First-principles data

We ran PBEsol on HSE06 geometries on substitutional Mo on the Ti site (MoTi) in rutile (titanium(IV) oxide) (charge -1, spin 3/2, about D2h symmetry, nucleus: Ti with 6 O at 1.92 to 2.00 Å, 3.56 Å from the atom with the most spin, mean of 4 alike) (remark: not checked against measurements) and found that its ⁴⁷Ti quadrupolar coupling constant is -9.05 MHz.